bare Ru(0001) surface, reaction Ru(dmbd)(CO)3 → C9H9O3Ru* + H* (by C-H scission; Ru(dmbd)(CO)3 = tricarbonyl(2,3-dimethylbutadiene)ruthenium) at a full inhibitor layer of bis(dimethylamino)dimethylsilane (bound by SiMe2(NMe2)2 → SiC6H17N2* + ½ H2; 1.9 per nm²), 10 Pa gas pressure, 1.57 nm² cell by transition-state theory on rev-vdW-DF2//r2SCAN+rVV10 (remark: not checked against measurements; an unconfirmed saddle; assumes that the H is carried off; the inhibitors move aside, over an unknown barrier; with estimated vibrations) -> log10 of the site-normalized net reaction rate in s⁻¹ at 150 °C, with competing channels neglected -14.4, log10 of the site-normalized net reaction rate in s⁻¹ at 250 °C, with competing channels neglected -12.2, log10 of the site-normalized net reaction rate in s⁻¹ at 350 °C, with competing channels neglected -10.6
methylated amorphous SiO2 (a model of SiOCH), with 2.8 Si-CH3 and 1.4 OH per nm², reaction C-H* + RuO4 → C-(RuO4·H)*, 1.45 nm² cell, gas at 10 Pa by transition-state theory on HSE06-D3(BJ)//r2SCAN+rVV10 (remark: r2SCAN+rVV10 missed its lab check on sticking probabilities; a lower, reacted state exists; one patch of a glass that a learned potential made; the slab may have a lower form) -> log10 of the site-normalized net reaction rate in s⁻¹ at 150 °C, with competing channels neglected -6.7, log10 of the site-normalized net reaction rate in s⁻¹ at 250 °C, with competing channels neglected -5.4, log10 of the site-normalized net reaction rate in s⁻¹ at 350 °C, with competing channels neglected -4.5, log10 of the site-normalized net reaction rate in s⁻¹ at 450 °C, with competing channels neglected -3.9
bare Mo(110) surface, reaction HCOOH → O2CH* + H* (by O-H scission), 10 Pa gas pressure, 1.12 nm² cell by transition-state theory on r2SCAN+rVV10 (remark: this method missed its lab check on sticking probabilities; with estimated vibrations) -> log10 of the site-normalized net reaction rate in s⁻¹ at 150 °C, with competing channels neglected 4.6, log10 of the site-normalized net reaction rate in s⁻¹ at 250 °C, with competing channels neglected 4.5, log10 of the site-normalized net reaction rate in s⁻¹ at 350 °C, with competing channels neglected 4.5, log10 of the site-normalized net reaction rate in s⁻¹ at 450 °C, with competing channels neglected 4.5
bare Cu(111) surface, reaction HfCp(NMe2)3 → C11H22HfN3* + H* (by C-H scission; HfCp(NMe2)3 = (cyclopentadienyl)tris(dimethylamido)hafnium) at a full inhibitor layer of 1-hexyne (bound by BuCCH → C6H9* + ½ H2; 6.1 per nm²), less one molecule per cell,, 10 Pa gas pressure, 1.48 nm² cell by transition-state theory on rev-vdW-DF2//r2SCAN+rVV10 (remark: not checked against measurements; a surface atom is drawn up, over an unknown barrier; from a constrained structure, not a true saddle; the final products' energy is unknown; with estimated vibrations) -> log10 of the site-normalized net reaction rate in s⁻¹ at 150 °C, with competing channels neglected -34.0, log10 of the site-normalized net reaction rate in s⁻¹ at 250 °C, with competing channels neglected -28.0, log10 of the site-normalized net reaction rate in s⁻¹ at 350 °C, with competing channels neglected -23.9